compound, system, method, remark, result
aqueous [GeCl(OH)(H2O)2] complex, "singlet, see-saw structure", ωB97M-V/SMD//B3LYP-D4 with no outer waters, -, intrinsic atomic orbital charge on Ge 0.76 e; intrinsic atomic orbital charge on the Cl ligand -0.49 e; intrinsic atomic orbital charge on the hydroxide ligand -0.51 e; mean intrinsic atomic orbital charge per water ligand 0.12 e; intrinsic atomic orbital charge on the most positive H 0.423 e
individual Al ad-atom on Al(111) whose topmost layer has one in four atoms replaced by Bi, -, r2SCAN+rVV10, "this method missed its lab check on metal adatoms; the added element's arrangement is assumed; one such structure, met by chance", "adsorption energy from the free atom, once it has entered or rearranged the surface -4.032 eV"
an O vacancy with 2 N in place of 2 O beside it near the interface of amorphous SiO2 on amorphous InGaZnO4, 0.7 Å into the amorphous InGaZnO4 from interface 2, HISS, one site in one model; one charge is only metastable; its depth differs with its charge; the same calculation in HSE06 missed its lab check, transition level above valence band of amorphous InGaZnO4 (0/-1) 4.50 eV; transition level above valence band of amorphous InGaZnO4 (0/-2) 3.92 eV
Ga dangling bond (backed by three N) with added SH near the interface of HfO2 on GaN(0001), "0.7 Å deep in GaN, interface 1, Ga-face (0001) GaN/HfO2", DFT-HSE06, one site in one model; a metastable level; a lower structure may be missing; the passivant also bonds to other atoms; its depth differs with its charge; this method missed its lab check, transition level above valence band of GaN (+2/+1) 1.62 eV; transition level above valence band of GaN (+1/0) 0.37 eV
tetragonal TiSrO3, "point defect Re(Ti), charge +3, atom: Ti with 6 O at 1.92 to 2.00 Å, 5.5 Å from the defect", r2SCAN ΔSCF, "such values missed their lab check, which had only other elements", core-level Ti 2p binding-energy shift (relative to the perfect crystal) 0.10 eV; initial-state part of the Ti 2p shift (relative to the perfect crystal) 0.07 eV; final-state (screening) part of the Ti 2p shift (relative to the perfect crystal) 0.03 eV
"OH-covered monoclinic HfO2(-111) (2.3 terminal OH nm⁻², 2.3 bridging OH nm⁻²)", "band of the antisymmetric deformation of CH3 bonded to S (2 modes per cell) at the reacting site after the step OH* + MeSO3H → O3SMe* + H2O, 1.3 nm² surface cell", DFT-PBEsol, "not checked against measurements; the product may have lower forms; rough, from few k-points", "infrared intensity (per cell, summed over both in-plane directions) 5.3 km/mol"
reaction Cu(iPr-amd)* → Cu(CH3CH(CH3)NC(CH3)NC(CH3)CH3)* + H* on Al/Cu-terminated θ-CuAl2(101), "iPr-amd: N,N'-diisopropylacetamidinate", r2SCAN+rVV10//rev-vdW-DF2, the same calculation in rev-vdW-DF2 missed its lab check, activation barrier from the adsorbed reactant 1.49 eV; energy of the transition state relative to the gas-phase reactant -3.65 eV
near-interfacial O_i defect in the SiO2-on-4H-SiC(11-20) structure, "in a-SiO2, 1.7 Å from interface 1, nearest neighbours 1 O + 1 Si (q = 0) and 2 Si (q = -2)", TASK, one site in one model; shallow levels aren't counted; its rebonding leaves an atom further out short of a bond; its depth differs with its charge, stable charge with the Fermi level at the VBM of 4H-SiC -1 e; stable charge with the Fermi level at the CBM of 4H-SiC -2 e